surface formed by adsorbing HCl on bare AlN(10-10) at an areal density of 1.1 nm⁻², 0.93 nm² cell by HSE06//r2SCAN+rVV10 → highest occupied level of the slab's upper half (relative to vacuum) -6.75 eV, lowest unoccupied level of the slab's upper half (relative to vacuum) -2.68 eV
initially bare bixbyite In2O3(111), after replacing 0.6 O per nm² by S, 1.78 nm² cell by r2SCAN+rVV10 → highest occupied level of the slab's upper half (relative to vacuum) -6.63 eV, lowest unoccupied level of the slab's upper half (relative to vacuum) -5.19 eV
initially bare amorphous HfO2, after adsorbing 7.5 HF per nm², 1.20 nm² cell by HSE06//r2SCAN+rVV10 (remark: a rebuilt layer, which a real surface needn't reach; one patch of a glass that a learned potential made) → highest occupied level of the slab's upper half (relative to vacuum) -8.22 eV, lowest unoccupied level of the slab's upper half (relative to vacuum) -2.62 eV
4H-SiC(0001), with one H on each top Si atom, after adsorbing 2.0 H per nm², 0.98 nm² cell by r2SCAN+rVV10 (remark: a rebuilt layer, which a real surface needn't reach; on the hexagonally stacked one of this polytype's two terraces; this method missed its lab check on level shifts) → highest occupied level of the slab's upper half (relative to vacuum) -6.35 eV, lowest unoccupied level of the slab's upper half (relative to vacuum) -3.28 eV
restructured amorphous Si3N4 surface bearing NH2 and NH following exchange of 1.7 NH2 per nm² for fluorine, 1.16 nm² cell by HSE06//r2SCAN+rVV10 (remark: one patch of a glass that a learned potential made) → highest occupied level of the slab's upper half (relative to vacuum) -6.14 eV, lowest unoccupied level of the slab's upper half (relative to vacuum) -0.94 eV
restructured a-SiO2 with OH groups after adsorption of 4.1 HF molecules per nm², 1.45 nm² cell by r2SCAN+rVV10 (remark: a rebuilt layer, which a real surface needn't reach; one patch of a glass that a learned potential made) → highest occupied level of the slab's upper half (relative to vacuum) -8.32 eV, lowest unoccupied level of the slab's upper half (relative to vacuum) -1.79 eV
a rearranged form of fluorinated rutile TiO2(110), with terminal F and bridging F, after adsorbing 1.7 HF per nm², 1.15 nm² cell by r2SCAN+rVV10 (remark: a rebuilt layer, which a real surface needn't reach; sensitive to the slab's thickness) → highest occupied level of the slab's upper half (relative to vacuum) -8.76 eV, lowest unoccupied level of the slab's upper half (relative to vacuum) -5.72 eV
surface formed by adsorbing HF on bare InP(110) at an areal density of 2.0 nm⁻², 1.47 nm² cell by HSE06//r2SCAN+rVV10 (remark: a rebuilt layer, which a real surface needn't reach; r2SCAN+rVV10 missed its lab check on level shifts) → highest occupied level of the slab's upper half (relative to vacuum) -5.49 eV, lowest unoccupied level of the slab's upper half (relative to vacuum) -3.61 eV
rearranged form of bare β-Ga2O3(010), after replacing 0.7 O per nm² by S, 1.37 nm² cell by HSE06//r2SCAN+rVV10 → highest occupied level of the slab's upper half (relative to vacuum) -7.39 eV, lowest unoccupied level of the slab's upper half (relative to vacuum) -4.35 eV